2H-molybdenum(IV) telluride, boron substitutional on molybdenum (B_{Mo}) / r²SCAN+rVV10 / distance from the B atom to its nearest neighbour, Te (charge +1): 2.24 Å / displacement of the B atom from the lattice site (charge +1): 0.95 Å / distance from the B atom to its nearest neighbour, Te (charge -2): 2.23 Å / displacement of the B atom from the lattice site (charge -2): 0.89 Å